According to r2SCAN+U, tetragonal FeCo2F6 in No. 136 has a ratio of bulk to shear moduli (K/G) of 3.40, a longitudinal wave speed cL of 5.97 km/s, a transverse acoustic velocity of 2.75 km/s, a mean sound speed of 3.10 km/s, a TD of 404 K and a minimum phonon thermal conductivity of 1.2 W/(m·K).
According to r2SCAN+rVV10, orthorhombic HgCs2Se2 in No. 55 has a ratio of bulk to shear moduli (K/G) of 2.36, a longitudinal wave speed cL of 2.19 km/s, a transverse acoustic velocity of 1.14 km/s, a mean sound speed of 1.28 km/s, a TD of 111 K and a minimum phonon thermal conductivity of 0.21 W/(m·K).
According to DFT-r2SCAN, trigonal Pr2O2CN2 in No. 164 has a ratio of bulk to shear moduli (K/G) of 5.09, a longitudinal wave speed cL of 5.23 km/s, a transverse acoustic velocity of 2.07 km/s, a mean sound speed of 2.34 km/s, a TD of 276 K and a minimum phonon thermal conductivity of 0.81 W/(m·K).
According to r2SCAN+rVV10, monoclinic CuLa6Te5 in No. 12 (remark: metallic, and in good metals electrons carry most of the heat) has a ratio of bulk to shear moduli (K/G) of 2.12, a longitudinal wave speed cL of 3.79 km/s, a transverse acoustic velocity of 2.04 km/s, a mean sound speed of 2.28 km/s, a TD of 212 K and a minimum phonon thermal conductivity of 0.43 W/(m·K).
At the DFT-r2SCAN level, rhombohedral Ga3Co5Mn2 in No. 166 (remark: metallic, and in good metals electrons carry most of the heat) shows a ratio of bulk to shear moduli (K/G) of 1.94, a longitudinal wave speed cL of 5.89 km/s, a transverse acoustic velocity of 3.25 km/s, a mean sound speed of 3.63 km/s, a TD of 477 K and a minimum phonon thermal conductivity of 1.3 W/(m·K).
According to DFT-r2SCAN, hexagonal SnPtMg2 in No. 194 (remark: metallic, and in good metals electrons carry most of the heat) has a ratio of bulk to shear moduli (K/G) of 2.27, a longitudinal wave speed cL of 4.39 km/s, a transverse acoustic velocity of 2.31 km/s, a mean sound speed of 2.58 km/s, a TD of 286 K and a minimum phonon thermal conductivity of 0.69 W/(m·K).
According to DFT-r2SCAN, cubic GaNi6La12 in No. 204 (remark: metallic, and in good metals electrons carry most of the heat) has a ratio of bulk to shear moduli (K/G) of 3.41, a longitudinal wave speed cL of 2.88 km/s, a transverse acoustic velocity of 1.32 km/s, a mean sound speed of 1.49 km/s, a TD of 147 K and a minimum phonon thermal conductivity of 0.34 W/(m·K).
According to DFT-r2SCAN, rhombohedral ordered Cs2K0.5Li0.5GaF6 in No. 166 has a ratio of bulk to shear moduli (K/G) of 2.18, a longitudinal wave speed cL of 3.60 km/s, a transverse acoustic velocity of 1.92 km/s, a mean sound speed of 2.15 km/s, a TD of 246 K and a minimum phonon thermal conductivity of 0.61 W/(m·K).